hydroxylated (010) face of beta-Ga<sub>2</sub>O<sub>3</sub> bearing 5.8 terminal and 5.8 bridging OH groups per square nanometer, surface Ga atom (bonded to 4 O, and to O of the adsorbate; 1.9 Å below the adsorbate-free surface's top heavy atom) beside reacted atomic O (turned into HO2 (with OH from the slab, on Ga)), areal coverage of 0.73 per square nanometer by r2SCAN ΔSCF on r2SCAN+rVV10 geometries (remark: its lab check passed, but had no case like this; its calibration, in a metal, may not carry over; other products may be lower) → Ga 2p3/2 core-level binding energy (CLBE, from the surface's pre-adsorption vacuum level, aligned to one measured peak) 1122.58 eV